DFT results

We ran PBE on Be<sub>9</sub>Mg<sub>2</sub>Ga (P-62m, hexagonal) (remark: doubtful: it includes the strain energy of another functional's geometry) and found that its energy of mixing ΔE<sub>mix</sub> (reference states: Be<sub>3</sub>Mg and Be<sub>3</sub>Ga, both in space group P-6m2) is -57.59 meV per atom.